At the r2SCAN meta-GGA level, NbP2 (niobium diphosphide) (C2/m, No. 12) (biaxially strained by +1% in the (001) plane) shows an a-axis lattice constant of 8.962 Å, a lattice constant b of 3.328 Å, a lattice constant c of 7.538 Å, a density of 5.257 g/cc, an average distance from each atom to its closest neighbor of 2.471 Å and a shortest P–neighbor distance in the first coordination shell of 2.206 Å. When unstrained NbP2 (C2/m) is measured, the density is 5.392 g/cm³ (X-ray). At the r2SCAN meta-GGA level, GdCoGe3 (Fmm2) shows a density of states N(E) averaged over approximately EF ± 0.4 eV of 0.319 states/eV per atom, a spin polarisation near the Fermi level of -1.49 %, a maximum zone-centre vibrational frequency of the computational cell of 315.0 cm^-1 and a highest spin magnetic moment among all atomic sites of 7.075 Bohr magnetons. According to TM, Sc6Al2CO (Fm-3m, No. 225) has a density of states N(E) averaged over approximately EF ± 0.2 eV of 0.495 states/eV per atom. At the MS0 level, Ge2Si (P3m1, No. 156) shows a heat of formation of 0.0 eV atom⁻¹. According to r2SCAN meta-GGA, La2PtNiB2N2 (P-4m2, No. 115) has a heat of formation of -1.2 eV atom⁻¹. At the HSE06 hybrid DFT level, A-type lanthanum sesquioxide (-0.75% axial strain in the [1-100] direction) shows a calculated bandgap of 5.3 eV. Experimentally, unstrained La2O3 (P-3m1) has a band gap of 6.0 eV (approximate). According to HSE06 hybrid DFT, Cs3SO4F (P-43m) has a calculated minimum vertical band gap of 6.115 eV. According to r2SCAN+rVV10, TaNiSb (P63/mmc, No. 194) has a V/N of 16 Å3/atom. According to HSE06 hybrid DFT, Mg2PbSiSb4 (I-4, No. 82) (biaxially strained by -1.6% in the (001) plane) has a calculated minimum vertical band gap of 0.819 eV, an E_strained − E_unstrained of 2.946 meV/atom and a mean biaxial stress (tension positive) of -0.900 GPa. At the DFT-LDA level, TiNb2RuN2 (Imm2) (on the lattice of TiMo2RuN2) shows a density of states N(E) averaged over approximately EF ± 0.2 eV of 0.465 states/eV per atom. At the PET-MAD-S 1.6+D3(BJ) (machine-learned potential) level, PtCl3I (C2/m, No. 12) (biaxially strained by +2.4% in the (001) plane) shows a V/N of 25 Å3/atom. At the r2SCAN meta-GGA level, Cu2GaAl2 (P-3m1, No. 164) shows a density of 5.707 g/cc, an average distance from each atom to its closest neighbor of 2.459 Å, an a-axis lattice constant of 4.092 Å, a lattice constant c of 5.031 Å and a mean distance between the copper site and the 11 closest atoms of 2.617 Å.